First-principles data

We ran BEEF-vdW, on RPBE's structures on the (31-2) surface of Ti4NbC4 in C2/m and found that its BEEF-vdW oxygen adsorption energy E_ads is -3.01 eV.